First-principles data

Al1 Ga4 Sb5 (I-4, #82) was studied in DFT (PBEsol), where its single-crystal elastic constant C13 equals 37.86 GPa, its single-crystal elastic constant C33 equals 81.43 GPa, its single-crystal elastic constant C44 equals 39.12 GPa, its Poisson's ratio (Hill) equals 0.253, its Vickers hardness (empirical model) equals 4.669 GPa and its longitudinal sound velocity vl (polycrystalline) equals 4.202 km/s.
Within DFT (PBEsol), MgZrSb2 (P-3m1) is found to have a single-crystal elastic constant C13 of 51.90 GPa, a single-crystal elastic constant C33 of 110.5 GPa, a single-crystal elastic constant C44 of 57.91 GPa, a Poisson's ratio (Hill) of 0.281, a longitudinal sound velocity vl (polycrystalline) of 4.337 km/s and a transverse wave speed cT in a polycrystalline solid of 2.395 km/s.
Within DFT (PBEsol), Au2 Ni1 Zn1 (P4mm, #99) is found to have a single-crystal elastic constant C13 of 161.4 GPa, a single-crystal elastic constant C33 of 166.6 GPa, a single-crystal elastic constant C44 of 60.39 GPa, a Poisson's ratio (Hill) of 0.412, a longitudinal sound velocity vl (polycrystalline) of 3.739 km/s and a transverse wave speed cT in a polycrystalline solid of 1.447 km/s.
Within DFT (PBEsol), Co2 Cu3 Ni2 (R-3m, #166) is found to have a single-crystal elastic constant C13 of 112.0 GPa, a single-crystal elastic constant C33 of 362.0 GPa, a single-crystal elastic constant C44 of 69.53 GPa, a largest local spin magnetic moment μ_spin of 1.617 μB, a Poisson's ratio (Hill) of 0.315 and a longitudinal sound velocity vl (polycrystalline) of 5.806 km/s.
Within DFT (PBEsol), BaYIn2 (P4/mmm) is found to have a single-crystal elastic constant C13 of 32.27 GPa, a single-crystal elastic constant C33 of 67.66 GPa, a single-crystal elastic constant C44 of 32.85 GPa and a Poisson's ratio (Hill) of 0.297.
SrMgAgZn (R3m) was studied in DFT (PBEsol), where its single-crystal elastic constant C13 equals 18.35 GPa, its single-crystal elastic constant C33 equals 41.56 GPa, its single-crystal elastic constant C44 equals 12.73 GPa, its Poisson's ratio (Hill) equals 0.290, its longitudinal sound velocity vl (polycrystalline) equals 3.563 km/s and its transverse wave speed cT in a polycrystalline solid equals 1.938 km/s.
Hf1 Pt2 (I4/mmm, #139) was studied in DFT (PBEsol), where its single-crystal elastic constant C13 equals 166.3 GPa, its single-crystal elastic constant C33 equals 331.2 GPa, its single-crystal elastic constant C44 equals 76.70 GPa and its Poisson's ratio (Hill) equals 0.401.
Within DFT (PBEsol), Ba2 Mg1 Sr1 (P4/mmm, #123) is found to have a single-crystal elastic constant C13 of 10.86 GPa, a single-crystal elastic constant C33 of 14.92 GPa, a single-crystal elastic constant C44 of 13.06 GPa, a Poisson's ratio (Hill) of 0.239, a longitudinal sound velocity vl (polycrystalline) of 2.662 km/s and a transverse wave speed cT in a polycrystalline solid of 1.558 km/s.
Co3 Fe8 Mn1 Ni4 (P4mm, #99) was studied in DFT (PBEsol) (remark: doubtful), where its single-crystal elastic constant C13 equals 160.6 GPa, its single-crystal elastic constant C33 equals 298.5 GPa, its single-crystal elastic constant C44 equals 140.3 GPa, its largest local spin magnetic moment μ_spin equals 2.547 μB and its Poisson's ratio (Hill) equals 0.288.
VRu3Ge2 (P4/mmm) was studied in DFT (PBEsol), where its single-crystal elastic constant C13 equals 172.4 GPa, its single-crystal elastic constant C33 equals 400.4 GPa, its single-crystal elastic constant C44 equals 96.91 GPa, its largest local spin magnetic moment μ_spin equals 0.650 μB, its Poisson's ratio (Hill) equals 0.311 and its longitudinal sound velocity vl (polycrystalline) equals 6.094 km/s.
Ba2SrCl6 (P-62m) was studied in DFT (PBEsol), where its single-crystal elastic constant C13 equals 27.28 GPa, its single-crystal elastic constant C33 equals 57.56 GPa, its single-crystal elastic constant C44 equals 20.17 GPa and its Poisson's ratio (Hill) equals 0.307.
Within DFT (PBEsol), Ti5Mn4Fe (P4/mmm) is found to have a single-crystal elastic constant C13 of 90.32 GPa, a single-crystal elastic constant C33 of 321.3 GPa, a single-crystal elastic constant C44 of 51.20 GPa, a largest local spin magnetic moment μ_spin of 0.283 μB, a Poisson's ratio (Hill) of 0.312 and a longitudinal sound velocity vl (polycrystalline) of 6.248 km/s.
Pb4CdTe5 (C2/m) was studied in DFT (PBEsol) (remark: doubtful: it relaxed to a cell whose proportions differ from the given one's by over 8%), where its single-crystal elastic constant C13 equals 37.18 GPa, its single-crystal elastic constant C33 equals 64.67 GPa, its single-crystal elastic constant C44 equals 25.87 GPa, its Poisson's ratio (Hill) equals 0.315, its longitudinal sound velocity vl (polycrystalline) equals 2.989 km/s and its transverse wave speed cT in a polycrystalline solid equals 1.553 km/s.
Within DFT (r2SCAN), Co1 Sc3 Zn2 (P4/mmm, #123) is found to have a single-crystal elastic constant C13 of 65.65 GPa, a single-crystal elastic constant C33 of 121.6 GPa, a single-crystal elastic constant C44 of 72.12 GPa, a largest local spin magnetic moment μ_spin of 1.376 μB, a Poisson's ratio (Hill) of 0.239 and a longitudinal sound velocity vl (polycrystalline) of 5.580 km/s.
NbV3Te8 (R-3m) was studied in rVV10, where its single-crystal elastic constant C13 equals 15.06 GPa, its single-crystal elastic constant C33 equals 44.97 GPa, its single-crystal elastic constant C44 equals 9.41 GPa, its largest local spin magnetic moment μ_spin equals 1.250 μB and its Poisson's ratio (Hill) equals 0.277.
Rh2 Sn1 Y1 (I4/mmm, #139) was studied in DFT (PBEsol), where its single-crystal elastic constant C13 equals 135.4 GPa, its single-crystal elastic constant C33 equals 197.1 GPa, its single-crystal elastic constant C44 equals 68.73 GPa, its Poisson's ratio (Hill) equals 0.339, its longitudinal sound velocity vl (polycrystalline) equals 4.838 km/s and its transverse wave speed cT in a polycrystalline solid equals 2.390 km/s.
Cd1 Cs2 K2 P2 (R-3m, #166) was studied in DFT (PBEsol), where its single-crystal elastic constant C13 equals 9.38 GPa, its single-crystal elastic constant C33 equals 36.17 GPa, its single-crystal elastic constant C44 equals 4.68 GPa, its Poisson's ratio (Hill) equals 0.312, its longitudinal sound velocity vl (polycrystalline) equals 2.812 km/s and its transverse wave speed cT in a polycrystalline solid equals 1.469 km/s.
Within DFT (r2SCAN), Co2 Eu1 Si2 (I4/mmm, #139) is found to have a single-crystal elastic constant C13 of 69.56 GPa, a single-crystal elastic constant C33 of 136.9 GPa, a single-crystal elastic constant C44 of 107.5 GPa, a largest local spin magnetic moment μ_spin of 6.711 μB, a Poisson's ratio (Hill) of 0.189 and a longitudinal sound velocity vl (polycrystalline) of 5.705 km/s.
Within DFT (PBEsol), Al1 Cu1 Mg2 (P4mm, #99) is found to have a single-crystal elastic constant C13 of 48.81 GPa, a single-crystal elastic constant C33 of 80.88 GPa, a single-crystal elastic constant C44 of 26.55 GPa, a Poisson's ratio (Hill) of 0.304, a longitudinal sound velocity vl (polycrystalline) of 5.391 km/s and a transverse wave speed cT in a polycrystalline solid of 2.859 km/s.
Within DFT (PBEsol), Co2 Ni1 W1 (I4/mmm, #139) is found to have a single-crystal elastic constant C13 of 239.3 GPa, a single-crystal elastic constant C33 of 416.2 GPa, a single-crystal elastic constant C44 of 176.9 GPa, a Poisson's ratio (Hill) of 0.301, a longitudinal sound velocity vl (polycrystalline) of 6.007 km/s and a transverse wave speed cT in a polycrystalline solid of 3.202 km/s.
Within DFT (PBEsol), KAgZrF6 (P312) is found to have a single-crystal elastic constant C13 of 15.93 GPa, a single-crystal elastic constant C33 of 19.20 GPa, a single-crystal elastic constant C44 of 9.99 GPa and a Poisson's ratio (Hill) of 0.345.
Co2 Ge1 La2 Si1 (P4mm, #99) was studied in DFT (r2SCAN), where its single-crystal elastic constant C13 equals 37.70 GPa, its single-crystal elastic constant C33 equals 52.82 GPa, its single-crystal elastic constant C44 equals 21.59 GPa, its largest local spin magnetic moment μ_spin equals 0.758 μB, its Poisson's ratio (Hill) equals 0.256 and its longitudinal sound velocity vl (polycrystalline) equals 3.764 km/s.
Within DFT (PBEsol), KSrSb (P63/mmc) is found to have a single-crystal elastic constant C13 of 12.90 GPa, a single-crystal elastic constant C33 of 43.73 GPa, a single-crystal elastic constant C44 of 20.78 GPa, a Poisson's ratio (Hill) of 0.231, a longitudinal sound velocity vl (polycrystalline) of 3.535 km/s and a transverse wave speed cT in a polycrystalline solid of 2.091 km/s.
B2 Ca1 Co2 N1 (I4/mmm, #139) was studied in DFT (PBEsol), where its single-crystal elastic constant C13 equals 130.8 GPa, its single-crystal elastic constant C33 equals 378.3 GPa, its single-crystal elastic constant C44 equals 90.61 GPa, its largest local spin magnetic moment μ_spin equals 0.216 μB, its Poisson's ratio (Hill) equals 0.306 and its longitudinal sound velocity vl (polycrystalline) equals 7.707 km/s.
Within DFT (PBEsol), Cd2 Hg1 Mg1 Se4 (I-42m, #121) is found to have a single-crystal elastic constant C13 of 44.88 GPa, a single-crystal elastic constant C33 of 62.54 GPa, a single-crystal elastic constant C44 of 21.86 GPa and a Poisson's ratio (Hill) of 0.365.
Within DFT (PBEsol), Mn1 Ni1 P1 (P4/nmm, #129) is found to have a single-crystal elastic constant C13 of 139.8 GPa, a single-crystal elastic constant C33 of 408.9 GPa, a single-crystal elastic constant C44 of 88.73 GPa, a largest local spin magnetic moment μ_spin of 2.031 μB, a Poisson's ratio (Hill) of 0.301 and a longitudinal sound velocity vl (polycrystalline) of 6.846 km/s.
Within DFT (PBEsol), Hf1 N1 W1 (P3m1, #156) is found to have a single-crystal elastic constant C13 of 186.1 GPa, a single-crystal elastic constant C33 of 469.3 GPa, a single-crystal elastic constant C44 of 127.0 GPa, a Poisson's ratio (Hill) of 0.278, a longitudinal sound velocity vl (polycrystalline) of 5.342 km/s and a transverse wave speed cT in a polycrystalline solid of 2.960 km/s.
Ir1 Mg1 Zn1 (I4mm, #107) was studied in DFT (PBEsol), where its single-crystal elastic constant C13 equals 91.30 GPa, its single-crystal elastic constant C33 equals 121.1 GPa, its single-crystal elastic constant C44 equals 95.79 GPa, its Poisson's ratio (Hill) equals 0.266, its longitudinal sound velocity vl (polycrystalline) equals 4.359 km/s and its transverse wave speed cT in a polycrystalline solid equals 2.462 km/s.
Ni1 Pt2 Si3 Ti3 (P3m1, #156) was studied in DFT (PBEsol), where its single-crystal elastic constant C13 equals 111.4 GPa, its single-crystal elastic constant C33 equals 308.3 GPa, its single-crystal elastic constant C44 equals 74.23 GPa, its Poisson's ratio (Hill) equals 0.304, its longitudinal sound velocity vl (polycrystalline) equals 5.950 km/s and its transverse wave speed cT in a polycrystalline solid equals 3.157 km/s.
In1 Nb1 Zr2 (P4/mmm, #123) was studied in DFT (PBEsol), where its single-crystal elastic constant C13 equals 92.02 GPa, its single-crystal elastic constant C33 equals 141.4 GPa, its single-crystal elastic constant C44 equals 59.16 GPa, its Poisson's ratio (Hill) equals 0.325, its longitudinal sound velocity vl (polycrystalline) equals 4.729 km/s and its transverse wave speed cT in a polycrystalline solid equals 2.409 km/s.
Within DFT (PBEsol), Ba1 Ca1 Ga1 Ir1 (R3m, #160) is found to have a single-crystal elastic constant C13 of 10.93 GPa, a single-crystal elastic constant C33 of 21.36 GPa, a single-crystal elastic constant C44 of 4.66 GPa, a Poisson's ratio (Hill) of 0.357, a longitudinal sound velocity vl (polycrystalline) of 2.523 km/s and a transverse wave speed cT in a polycrystalline solid of 1.192 km/s.
Within DFT (PBEsol), Co1 Cr1 V2 (P4/mmm, #123) is found to have a single-crystal elastic constant C13 of 152.1 GPa, a single-crystal elastic constant C33 of 392.2 GPa, a single-crystal elastic constant C44 of 63.15 GPa, a largest local spin magnetic moment μ_spin of 0.748 μB, a Poisson's ratio (Hill) of 0.346 and a longitudinal sound velocity vl (polycrystalline) of 6.716 km/s.